Simulation summary

Calculations on CuCo6Ti5 (Immm) (-1.5% uniaxial strain along [001]) with r2SCAN yield a volume of 12.4 Å³ per atom. Calculations on Ba2SiSSe3 (P2_1/m) with HSE06 yield a calculated Eg^dir of 3.354 eV. Calculations on Mo3Pt5 (P4/mmm) with vdW-DF3-opt1 yield a DOS within ~0.2 eV of EF of 0.743 states/eV per atom. With PBEsol, we obtain for SnCdK2I6 (R3) a calculated band gap of 1.13 eV.